Simulation summary

[GW (G0W0@PBE)] monoclinic Y3Sc2InN6 (Cm): calculated widest gap near the Fermi level = 1.257 eV, calculated gap between filled and empty levels = 1.257 eV
[HISS+SOC] orthorhombic Rb2Pt3S4 (Fmmm): calculated band gap = 2.94 eV